Simulation summary

Within rev-vdW-DF2//r2SCAN+rVV10, the ligand transfer F* + SiHCl(CH3)2 → Cl* + SiHF(CH3)2, which hands Cl to a top Zr atom (originally bonded to 5 F and 3 O) on fluorinated monoclinic ZrO₂(-111) surface at a F coverage of 18.0 nm⁻² (1.33 nm² supercell) (remark: not checked against measurements; the starting site has a lower form; the surface is metastable, as it has a lower form) is found to have a binding energy of the reactant on the surface before reaction (negative if bound) of -0.52 eV and a reaction energy from the separated reactants to the adsorbed products, before desorption of 0.54 eV.

the Cu_5 cluster on fluorinated α-Al₂O₃(0001) (15.3 bridging F/nm²) (lowest-energy isomer identified, without surface reaction) was studied in r2SCAN+rVV10 (remark: this method missed its lab check), where its binding energy per atom relative to isolated adatoms (positive = bound) equals 1.83 eV, its energy required to detach a single atom from the cluster onto the bare surface as an isolated adatom equals 2.39 eV, its energy per metal atom referenced to the bulk phase of the metal equals 2.16 eV, its E_b/n relative to isolated gas-phase atoms (positive = bound) equals 1.97 eV and its energy cost of dividing into two surface-bound clusters with 3 and 2 atoms equals 2.69 eV.

The reaction MoO2Cl2 → MoO2Cl* + Cl* on amorphous TiO2 with 4.1 OH per nm² (1.46 nm² cell) was studied in optB88-vdW//r2SCAN+rVV10 (remark: r2SCAN+rVV10 missed its lab check on barriers; one patch of a glass that a learned potential made), where its activation barrier from the adsorbed state equals 0.44 eV and its apparent barrier (transition state vs. separated reactants) equals -0.82 eV.

gaseous WH2F3⁻ (singlet, anion of: trifluorodihydridotungsten) was studied in r2SCAN-D4//ωB97X-D3(BJ) (remark: a ground state's spin is unsure), where its E_el(S = 1) − E_el(S = 0) equals 0.11 eV.

AuAl (P21/m) was studied in DFT (r2SCAN) (remark: not checked against measurements), where its percentage Al s character of the projected density of states at the Fermi level equals 17 %, its PDOS_Al-p(E_F)/ΣPDOS(E_F) equals 51 %, its percentage Al d character of the projected density of states at the Fermi level equals 1 %, its percentage Au s character of the projected density of states at the Fermi level equals 10 %, its PDOS_Au-p(E_F)/ΣPDOS(E_F) equals 7 % and its percentage Au d character of the projected density of states at the Fermi level equals 14 %.

anatase-phase TiO₂ in which tin replaces 1 of the titanium atoms in 8 formula units (coherently strained (001) film, biaxial ε_∥ = -2%, P-42m symmetry) was studied in r2SCAN+rVV10 (remark: not checked against measurements; its symmetry isn't settled), where its oxygen character of the valence-band-edge states equals 0.97 and its normalized projection of the CBM onto Ti atoms equals 0.98.

the gas-phase dissociative ionization e⁻ + InMe(NHMe) → InMe + NHMe⁺ (rearranged) + 2 e⁻ was studied in PBE0-D3(BJ)//ωB97X-D3(BJ) (remark: not checked against measurements), where its thermochemical threshold E_th(0 K) equals 7.38 eV.

Within rev-vdW-DF2//r2SCAN+rVV10, bis(ethylcyclopentadienyl)ruthenium adsorbed on a full inhibitor layer of aniline (bound by aniline + OH* → C6H6N* + H2O; 3.6 per nm²), less one molecule per cell, on wurtzite-type CoO(0001) surface with a bridging OH coverage of 5.7 nm⁻² (model of the native oxide of Co) (surface cell area 1.40 nm²) (remark: not checked against measurements; includes a rearrangement of the surface; the reference layer relaxed to a lower form; this method nearly closes the oxide's gap) is found to have a molecular adsorption energy (negative if bound) of -1.00 eV.

Within r2SCAN+rVV10, bis(2,4-dimethylpentadienyl)ruthenium adsorbed on a full inhibitor layer of acetylacetone (enol) (bound by Hacac → C5H7O2* + ½ H2; 2.5 per nm²) on clean (0001) surface of ruthenium (surface cell area 1.57 nm²) (remark: not checked against measurements) is found to have a molecular adsorption energy (negative if bound) of -0.85 eV.

Within ωB97M-V/SMD//B3LYP-D4, the fifth transition state in the aqueous cleavage of the Si-N bond of Si(NH2)2(OH)-NHSiH3 (a cluster model of silicon nitride) by HF (3 further explicit waters, etchant at 1 mol/L, associative path; at this point: H transfer) is found to have a Wiberg bond index (WBI) for the Si-N bond to the departing group of 0.51, an intrinsic atomic orbital (IAO) charge on the Si center of 1.80 e and an IAO charge on the leaving N of -1.03 e.

dissociation of adsorbed NiCl₂ into NiCl* and Cl* on Si-terminated NiSi₂(111) was studied in RPBE//rev-vdW-DF2 (remark: this method puts whole depositions too far uphill), where its reaction energy E_rxn, non-interacting separate adsorbates equals -0.98 eV.

In-doped Σ5 (210)[001] symmetric tilt grain boundary of bcc Mo (on an Mo site in the boundary plane, one solute per 0.89 nm²) was studied in DFT (r2SCAN) (remark: this method missed its lab check), where its segregation energy from substitutional solution in bulk molybdenum (negative when the solute is bound) equals -0.26 eV.